With DFT-r2SCAN, we obtain for diffusion of interstitial Hf in boron nitride in #194 (hexagonal, q=+2, unpaired electrons: 2) a migration barrier (within the (0 0 1) plane) of 0.89 eV. Calculations on diffusion of interstitial Al in carborundum in #186 (4H, q=+3) with DFT-r2SCAN yield a migration barrier (within the (0 0 1) plane) of 2.42 eV and a upper bound on the migration barrier (in all three dimensions) of 3.16 eV.